DFT results

Within r2SCAN meta-GGA, SnCl2F2 in Cmce, No. 64 is found to have a field gradient Vzz at Cl of 27.38 10²¹ V/m², an asymmetry η of the gradient at Cl of 0.00, a quadrupole resonance frequency of ³⁵Cl of 27.05 MHz and a quadrupole coupling of ³⁵Cl of 54.10 MHz.
Within r2SCAN meta-GGA, IBrCl in P2_1/c, No. 14 is found to have a field gradient Vzz at Cl of -22.30 10²¹ V/m², an asymmetry η of the gradient at Cl of 0.66, a quadrupole resonance frequency of ³⁵Cl of 23.57 MHz and a quadrupole coupling of ³⁵Cl of 44.05 MHz.
HCl in P213 was studied in r2SCAN+rVV10, where its field gradient Vzz at Cl equals 30.23 10²¹ V/m², its asymmetry η of the gradient at Cl equals 0.00, its quadrupole resonance frequency of ³⁵Cl equals 29.86 MHz and its quadrupole coupling of ³⁵Cl equals 59.72 MHz.
Rb2Hg2PdCl8 in C2/m, No. 12 was studied in r2SCAN+rVV10, where its field gradient Vzz at Cl equals 21.11 10²¹ V/m², its asymmetry η of the gradient at Cl equals 0.15, its quadrupole resonance frequency of ³⁵Cl equals 20.93 MHz and its quadrupole coupling of ³⁵Cl equals 41.70 MHz.
Within r2SCAN meta-GGA, NO3Cl in P2_1/m, No. 11 is found to have a field gradient Vzz at Cl of 60.22 10²¹ V/m², an asymmetry η of the gradient at Cl of 0.05, a quadrupole resonance frequency of ³⁵Cl of 59.50 MHz and a quadrupole coupling of ³⁵Cl of 118.96 MHz.
Within r2SCAN meta-GGA, RbAsCl6 in R-3, No. 148 is found to have a field gradient Vzz at Cl of 30.39 10²¹ V/m², an asymmetry η of the gradient at Cl of 0.08, a quadrupole resonance frequency of ³⁵Cl of 30.04 MHz and a quadrupole coupling of ³⁵Cl of 60.03 MHz.
AgBr5Cl4 in I4/m, No. 87 was studied in r2SCAN+rVV10, where its field gradient Vzz at Cl equals 39.29 10²¹ V/m², its asymmetry η of the gradient at Cl equals 0.24, its quadrupole resonance frequency of ³⁵Cl equals 39.19 MHz and its quadrupole coupling of ³⁵Cl equals 77.63 MHz.
Within r2SCAN+D4, PNCl2 in I-42d is found to have a field gradient Vzz at Cl of 28.65 10²¹ V/m², an asymmetry η of the gradient at Cl of 0.06, a quadrupole resonance frequency of ³⁵Cl of 28.31 MHz and a quadrupole coupling of ³⁵Cl of 56.59 MHz.